crystal & space group & system & method & remark & result \\
\hline
Zn$_2$AgMg & I$\bar{4}$m2 & - & MGGAC & - & near-Fermi-level density of states (DOS, window half-width ≈ 0.2 eV) 0.231 states/eV per atom; average Fermi velocity 11.34 10⁵ m/s \\
(100) Ni$_4$Pt$_3$Co$_2$ surface & C2/m & 10.4 Å thick film & HISS & doubtful: the run may have ended in a false, metastable or unconverged electronic or spin state & net magnetization 1.03 μ_B/atom \\
ordered PdTeSe$_{0.5}$S$_{0.5}$ & - & B$_{\mathrm{Se}}$ defect in a sheet, 1 of 4 replaced & optB88-vdW & - & near-Fermi-level density of states (DOS, window half-width ≈ 0.4 eV) 0.465 states/eV per atom \\
YTaO4 & Pmn21 & (100) surface, 5.3 Å film & r2SCAN+rVV10 & - & surface energy σ 1.36 J/m² \\
BiCa$_4$Te$_2$I & I4/mmm & - & r²SCAN & - & mean atomic volume 33.5 A^3/atom \\
Bi$_2$Ag$_3$Rb$_2$Cs & R$\bar{3}$m & - & PET-MAD-S 1.6 (machine-learned potential) & - & K$_0$ 16 GPa \\
MoCs$_2$Cl$_4$I$_2$ & I4/mmm & - & r²SCAN & - & lattice parameter a 7.842 Å; c 10.59 Å \\
YScN2 & I41/amd & (110) surface, 9.9 Å film & r²SCAN & - & E$_{vac}$ − E$_{CBM}$ 2.11 eV \\
MgHgZnS3 & Imm2 & (010) surface, 8.0 Å film & HSE & - & surface energy σ 0.40 J/m² \\
perovskite zinc metagermanate & Pnma & boron on the zinc site, 1 in 8 & r²SCAN & - & lattice parameter a 5.154 Å; b lattice parameter 7.365 Å; c 4.982 Å; ⟨d⟩ from the doped site to its 4 NNs 1.648 Å; relative variation of the volume per atom 1.989 % \\
Sn$_2$SO$_3$ & R$\bar{3}$m & - & r²SCAN & - & formation enthalpy -1.36 eV/atom \\
Rh3Cu & I4/mmm & (100) surface, 9.3 Å film & HSE03 & - & computed energy gap 0.00 eV \\
CdLaCsTe$_3$ & Cmcm & neutral v$_{\mathrm{La}}$ defect, 36-atom supercell & B1WC & - & computed E$_{gap}$ (HOMO-LUMO) 0.670 eV; total magnetization of the cell 1 μ_B; largest single-site spin moment (m$_{max}$) 0.151 μ_B \\
NbHf$_2$Sc$_3$N$_6$ & C2/m & - & GGA-PBEsol & - & near-Fermi-level density of states (DOS, window half-width ≈ 0.4 eV) 0.289 states/eV per atom; G$_{VRH}$ 177.2 GPa; VRH Young's modulus 431.0 GPa; ν$_{VRH}$ 0.216; longitudinal wave speed c$_L$ in a polycrystal 7.648 km/s; polycrystalline transverse sound velocity 4.601 km/s \\
(100) TlLu$_2$F$_7$ surface & Cmmm & 10.3 Å thick film & HISS & - & E$_{vac}$ − E$_{CBM}$ 2.06 eV \\
CuRbCs$_4$Sb$_2$ & R$\bar{3}$m & - & GGA-PBEsol & - & computed energy gap 0.69 eV \\
GaFe$_4$V$_3$ & Pmmm & - & PET-OMat-S (machine-learned potential) & - & G$_{VRH}$ 73.60 GPa; VRH Young's modulus 195.2 GPa; ν$_{VRH}$ 0.326; longitudinal wave speed c$_L$ in a polycrystal 6.043 km/s; polycrystalline transverse sound velocity 3.068 km/s; Debye temperature from elastic constants 449.2 K \\
ordered In$_{0.25}$Al$_{0.75}$N & Amm2 & neutral v$_{\mathrm{Al}}$ defect (site 1 of 2), 32-atom supercell & r²SCAN & - & mean outward relaxation of the nearest neighbours around the defect 0.245 Å; largest atomic shift in the host crystal 0.400 Å \\
KNbO3 & P4mm & - & HLE17 & - & computed widest DOS gap near the Fermi level E$_F$ 1.779 eV; computed E$_{gap}$ (HOMO-LUMO) 1.779 eV \\
ZnHg$_2$S$_3$ & Cmc2$_1$ & - & Stillinger-Weber (force field) & without LO-TO splitting & highest optical phonon frequency at Γ 437 cm⁻¹ \\
ordered W$_{0.4}$Mo$_{0.6}$Se$_2$ & Cm & 2D slab, 1L & r2SCAN+D3(BJ) & - & cleavage energy 0.45 J/m² \\
(100) PtRh$_2$ surface & I4/mmm & 8.1 Å thick film & r2SCAN+SOC & - & near-Fermi-level density of states (DOS, window half-width ≈ 0.2 eV) 1.650 states/eV per atom \\
ordered In$_{0.75}$Ga$_{0.25}$Te$_{0.125}$Se$_{0.875}$ & - & 2D slab & MS1 & doubtful & E$_{vac}$ − E$_{CBM}$ 4.09 eV \\
Sc$_5$P$_4$O & I4 & La$_{\mathrm{Sc}}$ defect (13-fold site), 1 of 15 replaced & SCAN & - & near-Fermi-level density of states (DOS, window half-width ≈ 0.4 eV) 0.225 states/eV per atom \\